Computed values

According to DFT-HSE06, a vacancy of Si next to interstitial Li in diamond cubic Si (space group Fd-3m) (charge +1, spin 1, about Cs symmetry, nucleus: Si with 3 Si at 2.32 to 2.36 Å and 1 Li at 2.54 Å, 4.26 Å from the atom with the most spin) has a spin density integrated over the atom's Voronoi cell of 0.357 electrons, a local s-channel spin population (PAW-sphere projection) of 0.014 electrons, a p-projected spin magnetization within the atom's PAW sphere of 0.141 electrons and an integrated d spin density inside the atomic PAW sphere of 0.001 electrons. According to DD-PBE0 on HSE06 geometries, B on Si's site next to C on N's site in beta-Si3N4 (space group P63/m) (charge +1, spin 1/2, on the N site with 3 Si at a mean 1.73 Å, about C1 symmetry, nucleus: Si with 3 N at 1.72 to 1.73 Å and 1 C at 1.88 Å, 1.88 Å from the atom with the most spin) has a spin density integrated over the atom's Voronoi cell of 0.007 electrons. At the PBEsol on HSE06 geometries level, a gold-on-hafnium substitution in baddeleyite-type HfO2 (charge 0, spin 1/2, about C1 symmetry, nucleus: Hf with 7 O at 2.04 to 2.26 Å, 2.1 Å from the atom with the most spin) (remark: this charge is never the stable one) shows a spin density integrated over the atom's Voronoi cell of -0.006 electrons. At the PBEsol on HSE06 geometries level, a phosphorus-on-silicon substitution paired with a carbon-on-silicon substitution in α-quartz SiO2 (space group P3221, trigonal) (charge 0, spin 1/2, about C1 symmetry, nucleus: Si with 4 O at 1.61 to 1.63 Å, 2.7 Å from the atom with the most spin) (remark: this charge is never the stable one) shows a spin density integrated over the atom's Voronoi cell of 0.006 electrons. According to PBEsol on HSE06 geometries, a carbon monovacancy paired with an aluminum-on-silicon substitution in 4H-SiC (4H polytype, charge 0, spin 1/2, on the hexagonal site of C and the quasi-cubic site of Si, about Cs symmetry, nucleus: Si with 3 C at 1.87 to 1.90 Å, 3.22 Å from the atom with the most spin, mean of 2 alike) has a spin density integrated over the atom's Voronoi cell of 0.095 electrons.